Computed values

Formula	System	Functional	¹⁴N isotropic hyperfine coupling constant [MHz]	¹⁴N anisotropic hyperfine constant b (A∥ = a + 2b) [MHz]	Quadrupolar coupling constant CQ for nitrogen-14 [MHz]	EFG asymmetry parameter η	net unpaired spin inside the atomic Voronoi polyhedron [electrons]	Ns↑ − Ns↓ in the atom's PAW sphere [electrons]
w-aluminum nitride	Li incorporated on the Al sublattice, charge +1, spin 3/2, about C3v symmetry, nucleus: N with 3 Al at 1.87 Å and 1 Li at 2.01 Å, 3.28 Å from the atom with the most spin	hybrid DFT (HSE06)	5.11	3.23	1.24	0.00	0.236	0.009